| Crystal | System | Method | Remark | Result |
|---|---|---|---|---|
| gas-phase reaction Ir(acac)(CO)2 → Ir(CO)2 + acac | acac: acetylacetonato | CCSD(T)//PBE0-D3(BJ) | not checked against measurements; spin-orbit coupling is treated only roughly | bond dissociation enthalpy (BDE) at 298 K 439.6 kJ/mol |
| slab model of the orthorhombic Pca21 ZrO₂ (010) surface (free-standing, 6 cation layers) | polar axis along c, 4 H₂O adsorbed on each surface per 27 Å² cell | r²SCAN+rVV10 | not checked against measurements | film-center polar displacement along the bulk polar direction divided by the bulk polar displacement 91 %; magnitude of the in-plane cation–anion polar displacement at the film center 0.264 angstrom; absolute out-of-plane polar displacement of the cations with respect to the anions at mid-film 0.006 angstrom |
| amorphous SiO2 with 4.1 F per nm² | O atom (in C3H6O; bonded to C, and to Si of the surface) of reacted acetone (inserted into a surface Si-O bond), coverage 0.69 per nm² | HSE06 ΔSCF on r²SCAN+rVV10 geometries | not checked against measurements; one small patch, and a learned potential made the glass; the surface is metastable, as it has a lower form; other products may be lower | core-level O 1s binding-energy shift (relative to O bonded to C in gaseous acetone) 0.45 eV |
| amorphous TiO2 with 4.1 OH per nm² | tetrakis(dimethylamido)hafnium adsorbed on a full inhibitor layer of 3-hexyne (bound by hexyne + H* → C6H11*; 2.7 per nm²), less one molecule per cell,, 1.46 nm² cell | transition-state theory on optB88-vdW//r²SCAN+rVV10 | not checked against measurements; it binds more strongly between the inhibitors; one patch of a glass that a learned potential made; rates may be too high at low temperature; with estimated vibrations | molecular desorption activation energy from the local Arrhenius slope at 250 °C 1.01 eV; lg(k_des/s⁻¹), molecular desorption, T = 150 °C 7.0; lg(k_des/s⁻¹), molecular desorption, T = 250 °C 9.3; lg(k_des/s⁻¹), molecular desorption, T = 350 °C 10.9 |